First-principles data

When S replacing P in RbKAuP (Ama2) (1 out of 8) is calculated with PBEsol, the substitution energy is -0.20 eV.
We ran PBEsol on Zn replacing Ga (site 4 of 4) in HgGa4Sb4Se (R3m) (1 out of 16) and found that its substitution energy is 0.38 eV.
We ran HSE06 on Bi replacing Sb in La3Au3Sb4 (I-43d) (1 out of 16) and found that its substitution energy is 0.37 eV.
When C replacing P (site 4 of 4) in In2Ga3P4Sb (Cm) (1 out of 12) is calculated with HSE06, the substitution energy is 3.29 eV.
We ran PET-OMAD-S (machine-learned potential) on In replacing Sn (site 1 of 3) in Sn5Te6 (C2/m) (1 out of 15) (remark: doubtful: it includes the strain energy of another functional's geometry) and found that its substitution energy is -0.03 eV.
When As substituting for S (site 1 of 3) in Cu2CdSiS4 (Pmn21) (1 in 16) is calculated with LDA (remark: doubtful: it includes the strain energy of another functional's geometry), the substitution energy is 1.93 eV.
When Fe substituting for In in CuInTe2 (I-42d) (1 in 8) is calculated with PBEsol, the substitution energy is 1.46 eV.
We ran PBEsol on Sb substituting for P (4-fold site) in ThCo2P2 (P4/nmm) (1 in 12) and found that its substitution energy is 2.62 eV.
We ran PBEsol on Sn replacing vanadium in mcbirneyite (Cu3V2O8) (1 out of 4) (remark: doubtful) and found that its substitution energy is 4.58 eV.
We ran WC on Mg replacing Ta in TaTe4 (C2/c) (1 out of 6) (remark: doubtful: it includes the strain energy of another functional's geometry) and found that its substitution energy is 0.25 eV.
When Be replacing Al (site 2 of 2) in Ga2Al2As3Sb (P3m1) (1 out of 8) is calculated with PET-OMAD-S (machine-learned potential), the substitution energy is 0.76 eV.
When Ge replacing Ni in Cu3Au-type MnNi3 (1 out of 24) is calculated with LDA (remark: doubtful: it includes the strain energy of another functional's geometry), the substitution energy is -1.06 eV.
When Co replacing Ni in Ni3In (P6_3/mmc) (1 out of 18) is calculated with SOGGA (remark: doubtful: it includes the strain energy of another functional's geometry), the substitution energy is 0.43 eV.
We ran PET-MAD-S 1.6 (machine-learned potential) on As substituting for Te in stannite Cu2ZnSiTe4 (I-42m) (1 in 16) and found that its substitution energy is 0.43 eV.
When Mg replacing Tl (site 1 of 2) in RbScTl2I6 (R3) (1 out of 6) is calculated with MS0 (remark: doubtful: it includes the strain energy of another functional's geometry), the substitution energy is 0.26 eV.
When Ge replacing Ga (site 2 of 4) in In4Ga4SeTe7 (Pm) (1 out of 8) is calculated with rVV10, the substitution energy is 1.01 eV.